Crystal  System  Theory  Remark  Result
amorphous oxide of In and Ga in the atomic ratio 3:1  O atom (bonded to 4 In at 2.18 to 2.33 Å), defect-free, quenched sample 1  HSE06 on r²SCAN geometries  such values missed their lab check; a learned potential made the glass  C_Q(¹⁷O) 1.42 MHz
cubic perovskite TiSrO₃  substitutional As impurity at the Sr site (As_Sr)  r²SCAN with HSE06 band edges  a further charge may be stable  highest stable charge state 1 e; minimum stable charge state 0.00 e